rhombohedral Al4C3 in R-3m / r²SCAN / density: 2.99 g/cm^3 / energy relative to competing phases: -224 meV atom⁻¹ / cohesion energy: 5.54 eV/atom; vs observed: density = 2.95 g/cm³ (hexagonal, 298 K)
TaFeSi in Pnma, no. 62 / r²SCAN+rVV10 / density: 10.84 g/cm^3 / energy relative to competing phases: -64 meV atom⁻¹ / cohesion energy: 6.57 eV/atom / N(EF): 0.57 per eV per atom
CdSnBi₂ in I-42d, no. 122 / r²SCAN / density: 7.04 g/cm^3 / energy relative to competing phases: 44 meV atom⁻¹ / cohesion energy: 2.18 eV/atom / N(EF): 0.04 per eV per atom
ZrCo₄Al in F-43m, no. 216 / r²SCAN / density: 7.52 g/cm^3 / energy relative to competing phases: 80 meV atom⁻¹ / cohesion energy: 4.94 eV/atom / N(EF): 1.18 per eV per atom
Nb₂Te₃ in C2/m, no. 12 / r²SCAN / density: 6.97 g/cm^3 / energy relative to competing phases: 28 meV atom⁻¹ / cohesion energy: 4.46 eV/atom / N(EF): 0.41 per eV per atom
PrPd₂Cu₃ in Imm2, no. 44 / r²SCAN / density: 9.17 g/cm^3 / energy relative to competing phases: 49 meV atom⁻¹ / N(EF): 0.26 per eV per atom
Hf3CP in Cmcm / r²SCAN / density: 12.10 g/cm^3 / energy relative to competing phases: -23 meV atom⁻¹ / cohesion energy: 7.15 eV/atom / N(EF): 0.34 per eV per atom
LiPb7Sn8Te16 in Cm / HSEsol / density: 7.29 g/cm^3 / energy relative to competing phases: 13 meV atom⁻¹
La₂Ni₄ZnGe₃ in P-4m2, no. 115 / r²SCAN / density: 7.76 g/cm^3 / energy relative to competing phases: -4 meV atom⁻¹ / cohesion energy: 4.59 eV/atom / N(EF): 0.60 per eV per atom
Zr₆Ni₂N in C2/m, no. 12 / r²SCAN / density: 6.96 g/cm^3 / energy relative to competing phases: 11 meV atom⁻¹ / cohesion energy: 6.03 eV/atom / N(EF): 0.72 per eV per atom
Zr₂N₂Te in P6₃/mmc, no. 194 / r²SCAN / density: 6.70 g/cm^3 / energy relative to competing phases: -65 meV atom⁻¹ / cohesion energy: 6.29 eV/atom / N(EF): 0.09 per eV per atom
InSnTe₂ in R-3m, no. 166 / r²SCAN+rVV10 / density: 6.62 g/cm^3 / energy relative to competing phases: 40 meV atom⁻¹ / cohesion energy: 3.10 eV/atom / N(EF): 0.43 per eV per atom